DFT results

Task: estimate the PBEsol (partly with r2SCAN force constants) + T-matrix result for a substitutional Re impurity at the Mg site in MgO (net charge -1 e) (remark: not checked against measurements; the defect's scattering is probably a little low; a charged defect's resonance can depend on the cell's size).
Answer: lowest resonance frequency of phonon scattering from scattering phase shifts, sharp and broad resonances alike 4.2 THz